{"compound": "Li2Sn(OH)6", "space_group": "P21/c", "system": "at 300 K", "method": "r²SCAN", "four-phonon share of heat-carrying phonon scattering in per cent": 8, "Wigner coherence term as a percentage of total κ_L": 8}
{"compound": "triclinic Na2Zn(SeO4)2·2H2O", "space_group": "P-1, no. 2", "system": "at a temperature of 300 K", "method": "r²SCAN", "four-phonon share of heat-carrying phonon scattering in per cent": 19}
{"compound": "β-CdC2O4", "system": "at a temperature of 300 K", "method": "r²SCAN", "four-phonon share of heat-carrying phonon scattering in per cent": 9, "Wigner coherence term as a percentage of total κ_L": 6}
{"compound": "monoclinic MgSeO3·2H2O", "space_group": "P21/c, no. 14", "system": "at a temperature of 300 K", "method": "r²SCAN", "four-phonon share of heat-carrying phonon scattering in per cent": 6, "Wigner coherence term as a percentage of total κ_L": 17}
{"compound": "AgRu(SO4)2", "space_group": "C2/m", "system": "at 300 K", "method": "r²SCAN", "four-phonon share of heat-carrying phonon scattering in per cent": 13, "Wigner coherence term as a percentage of total κ_L": 18}
{"compound": "α-SrCN2", "space_group": "Pnma, no. 62", "system": "at a temperature of 300 K", "method": "r²SCAN", "four-phonon share of heat-carrying phonon scattering in per cent": 9, "Wigner coherence term as a percentage of total κ_L": 3}
{"compound": "trigonal Pb2(BO3)Br", "space_group": "P321, no. 150", "system": "at a temperature of 300 K", "method": "r²SCAN", "four-phonon share of heat-carrying phonon scattering in per cent": 19, "Wigner coherence term as a percentage of total κ_L": 11}
{"compound": "monoclinic KBe2B3O7", "space_group": "C2/c, no. 15", "system": "at a temperature of 600 K", "method": "r²SCAN", "four-phonon share of heat-carrying phonon scattering in per cent": 21, "Wigner coherence term as a percentage of total κ_L": 29}
{"compound": "trigonal PbBAsO5", "space_group": "P31, no. 144", "system": "at a temperature of 300 K", "method": "r²SCAN", "four-phonon share of heat-carrying phonon scattering in per cent": 8, "Wigner coherence term as a percentage of total κ_L": 32}
{"compound": "orthorhombic LiAlB14", "space_group": "Imma, no. 74", "system": "at a temperature of 600 K", "method": "r²SCAN", "four-phonon share of heat-carrying phonon scattering in per cent": 33, "Wigner coherence term as a percentage of total κ_L": 38}
{"compound": "kieserite-type CoSO4·H2O", "system": "at a temperature of 300 K", "method": "r2SCAN+U", "four-phonon share of heat-carrying phonon scattering in per cent": 13, "Wigner coherence term as a percentage of total κ_L": 9}
{"compound": "cubic Zn4B6O13", "space_group": "I-43m, no. 217", "system": "at a temperature of 600 K", "method": "r²SCAN", "four-phonon share of heat-carrying phonon scattering in per cent": 9, "Wigner coherence term as a percentage of total κ_L": 7}
{"compound": "Ca2RuH6", "space_group": "Fm-3m", "system": "at 300 K", "method": "r²SCAN", "four-phonon share of heat-carrying phonon scattering in per cent": 24}
{"compound": "RbBaPO4", "space_group": "Pnma", "system": "at 300 K", "method": "r²SCAN", "four-phonon share of heat-carrying phonon scattering in per cent": 8, "Wigner coherence term as a percentage of total κ_L": 17}
{"compound": "orthorhombic Ga2Al2As2O9", "space_group": "Pbam, no. 55", "system": "at a temperature of 600 K", "method": "r²SCAN", "four-phonon share of heat-carrying phonon scattering in per cent": 20, "Wigner coherence term as a percentage of total κ_L": 21}
{"compound": "orthorhombic CsCdP3O9", "space_group": "Pnma, no. 62", "system": "at a temperature of 300 K", "method": "r²SCAN", "four-phonon share of heat-carrying phonon scattering in per cent": 7, "Wigner coherence term as a percentage of total κ_L": 34}
{"compound": "monoclinic NbP4O12", "space_group": "C2/c, no. 15", "system": "at a temperature of 300 K", "method": "r²SCAN", "four-phonon share of heat-carrying phonon scattering in per cent": 10, "Wigner coherence term as a percentage of total κ_L": 16}
{"compound": "o-P2O5", "system": "at a temperature of 600 K", "method": "r²SCAN", "four-phonon share of heat-carrying phonon scattering in per cent": 11, "Wigner coherence term as a percentage of total κ_L": 21}
{"compound": "tetragonal Na5Eu4Si4O16F", "space_group": "I-4, no. 82", "system": "at a temperature of 300 K", "method": "r²SCAN", "four-phonon share of heat-carrying phonon scattering in per cent": 21}
{"compound": "monoclinic NaCoPO4", "space_group": "P21/c, no. 14", "system": "at a temperature of 300 K", "method": "r2SCAN+U", "four-phonon share of heat-carrying phonon scattering in per cent": 11, "Wigner coherence term as a percentage of total κ_L": 14}
{"compound": "pilsenite (Bi4Te3)", "space_group": "R-3m", "system": "at 300 K", "method": "r2SCAN+rVV10", "four-phonon share of heat-carrying phonon scattering in per cent": 14}
{"compound": "monoclinic MnP2O6", "space_group": "C2/c, no. 15", "system": "at a temperature of 300 K", "method": "r2SCAN+U", "four-phonon share of heat-carrying phonon scattering in per cent": 29, "Wigner coherence term as a percentage of total κ_L": 38}
{"compound": "alpha-Na2Si2O5", "system": "at a temperature of 300 K", "method": "r²SCAN", "four-phonon share of heat-carrying phonon scattering in per cent": 10, "Wigner coherence term as a percentage of total κ_L": 16}
{"compound": "triclinic Sm2Zn(SO4)2(TeO3)2", "space_group": "P-1, no. 2", "system": "at a temperature of 300 K", "method": "r²SCAN", "four-phonon share of heat-carrying phonon scattering in per cent": 7, "Wigner coherence term as a percentage of total κ_L": 12}
{"compound": "rhombohedral Ba2MgB6O12", "space_group": "R-3, no. 148", "system": "at a temperature of 600 K", "method": "r²SCAN", "four-phonon share of heat-carrying phonon scattering in per cent": 11, "Wigner coherence term as a percentage of total κ_L": 21}
{"compound": "Ca6Co(CN2)2N3", "space_group": "P21212", "system": "at 600 K", "method": "r²SCAN", "four-phonon share of heat-carrying phonon scattering in per cent": 11}
{"compound": "rhombohedral Ni(ClO4)2", "space_group": "R-3, no. 148", "system": "at a temperature of 300 K", "method": "r2SCAN+rVV10", "four-phonon share of heat-carrying phonon scattering in per cent": 8, "Wigner coherence term as a percentage of total κ_L": 7}
{"compound": "LiLa(CO3)2", "space_group": "C2/c", "system": "at 300 K", "method": "r²SCAN", "four-phonon share of heat-carrying phonon scattering in per cent": 6, "Wigner coherence term as a percentage of total κ_L": 10}
{"compound": "cubic Cs2NiFe(CN)6", "space_group": "Fm-3m, no. 225", "system": "at a temperature of 300 K", "method": "r²SCAN", "four-phonon share of heat-carrying phonon scattering in per cent": 16, "Wigner coherence term as a percentage of total κ_L": 15}
{"compound": "Ca3Al2Ge3O12", "space_group": "Ia-3d", "system": "at 600 K", "method": "r²SCAN", "four-phonon share of heat-carrying phonon scattering in per cent": 5, "Wigner coherence term as a percentage of total κ_L": 25}
{"compound": "monoclinic KSbB2O6", "space_group": "Cc, no. 9", "system": "at a temperature of 300 K", "method": "r²SCAN", "four-phonon share of heat-carrying phonon scattering in per cent": 8, "Wigner coherence term as a percentage of total κ_L": 11}
{"compound": "triclinic Ca2P2O7·2H2O", "system": "at a temperature of 300 K", "method": "r²SCAN", "four-phonon share of heat-carrying phonon scattering in per cent": 7, "Wigner coherence term as a percentage of total κ_L": 23}